DFT results

[DFT-r2SCAN] Nb2LiN4 in Pmm2, no. 25: volume = 13 Å³/atom